Formula	Case	Method	Remark	Anharmonic wavenumber estimated from a Morse potential [1/cm]
zinc-blende ZnS(110) slab bearing two intact H₂S, one SH and one H for every three surface Zn atoms	band of the free S-H stretch of hydrogen-bonded SH2 bonded to Zn (one mode per cell) at the reacting site before the step S-H* + HfCl4 → S-HfCl3* + HCl, 1.2 nm² cell	r2SCAN+rVV10	rough for a hydrogen-bonded group	2537